isolated slab with 5 metal-atom layers built from bulk ferroelectric Pca21 ZrO2 in the (111) orientation, polar along c, each face carrying 3 NH3 per 46 Å² surface cell by r2SCAN+rVV10 (remark: not checked against measurements) => mean bond length of O bound to 4 cations (at the polarization's positive face) 2.21 Å, mean Bader charge of O bound to 4 cations (at the polarization's positive face) -1.36 e
isolated slab with 6 metal-atom layers built from bulk ferroelectric Pca21 Hf0.5Zr0.5O2 in the (001) orientation, polar axis along c, alternating Hf/Zr layers, 3 F⁻ added to the positive face and 3 F substituted for O on the negative face per 1×2 cell (53 Å²) by r2SCAN+rVV10 (remark: not checked against measurements; it may have no barrier to the lower form; only metastable) => mean bond length of O bound to 4 cations (at the polarization's positive face) 2.21 Å, mean Bader charge of O bound to 4 cations (at the polarization's positive face) -1.35 e
a free-standing (101) film of 5 cation layers cut from tetragonal (P42/nmc) HfO2, indexed on a 3.6 × 3.6 × 5.2 Å cell, with 3 NH3 taken up on each face per 45 Å² cell by r2SCAN+rVV10 (remark: not checked against measurements; it may have no barrier to the lower form; only metastable) => mean bond length of O bound to 4 cations (at the surface) 2.18 Å, mean Bader charge of O bound to 4 cations (at the surface) -1.34 e